At the rev-vdW-DF2 level, the band of the O-H stretch of weakly hydrogen-bonded OH bonded to Si (the higher in wavenumber of 2 such; 2 modes per cell) at the reacting site before the step O-H* + Hf(NEt2)4 → O-Hf(NEt2)3* + HNEt2 on hydroxylated α-cristobalite SiO₂(101) (single silanols, 4.9 OH/nm²) (1.6 nm² surface cell) (remark: not checked against measurements) shows a surface-normal component of the infrared intensity per cell of 6.0 km/mol.